Computed values

crystal; system; functional; remark; IR intensity per cell with the field normal to the surface [km/mol]
α-cristobalite SiO2(101) with 4.9 single silanols per nm²; "band of the Ge-O stretch of OH bonded to Ge (mixed with the torsion of OH bonded to Ge; one mode per cell) at the reacting site after the step Ge-O-H* + HfCl4 → Ge-O-HfCl3* + HCl (earlier: GeCl4 binds at O-H and loses Cl as HCl, then H2O replaces the grafted group's Cl with OH, releasing HCl (three times)), 1.6 nm² cell"; r2SCAN+rVV10; "not checked against measurements; the product may have lower forms; less sure, as it couples to atoms that were held"; 6.8